Ba2GeN in Pnma, #62 was studied in r2SCAN+rVV10, where its G-modulus equals 22 GPa and its elastic modulus (E) equals 55 GPa. NbS4W in Pm, #6 was studied in r2SCAN+D4, where its magnetization M equals 0.0 μ_B/atom. Within the study of doping limits (r2SCAN+rVV10, against HSE06's band edges), Ga4LiNa3Se6 in C2/m, #12 is found to have a depth of the n-type pinning level below the bottom of the conduction band of 0.95 eV and a p-type pinning level E_pin − E_VBM of 0.62 eV. Within HSE06, Ba2MgO9Ti3 in P4/mmm, #123 is found to have a calculated smallest valence-to-conduction band separation at the same k-point of 3.55 eV. The (021) surface of Pr3GaO6 in Cmc21 was studied in r2SCAN+rVV10, where its surface energy equals 1.4 J/m². YNbB4 in P6/mmm was studied in r2SCAN+rVV10, where its volume equals 10 Å3/atom. Ca7Ce8CuH48Re8 in R3m, #160 was studied in r²SCAN (remark: the magnetic order is undecided), where its maximum on-site magnetic moment equals 0.88 μ_B, its μ_0M equals 0.10 T and its energy gain of the FM state over the most stable alternative spin configuration equals 1 meV per magnetic atom. The (001) surface of Hg3Zr5 in P4/mmm, #123 was studied in r²SCAN, where its work function φ equals 3.7 eV.